PBEsol on HSE06 geometries gives a N–Ga defect pair (NO–GaHf) in HfZrO4 in Pc (polar orthorhombic phase, Hf and Zr in alternate (001) planes, charge +3, spin 1/2, on the O site with 1 Hf and 2 Zr at a mean 2.11 Å, about C1 symmetry, nucleus: Zr with 7 O at 2.03 to 2.36 Å, 3.31 Å from the atom with the most spin) (remark: the isotropic part is numerically unsure by about 3 MHz; the isotropic part lacks core polarization) an a_iso(⁹¹Zr) of -14.4 MHz. DD-r²SCAN gives a La–Ga defect pair (LaAl–GaAl) in sapphire (Al2O3) (in its lowest form at each charge) (remark: not checked against measurements) an Ω_rel for q = +1 with E_F at the valence-band maximum of 21.6 Å³ and a relaxation volume for q = +1, E_F at the CBM of 29.6 Å³.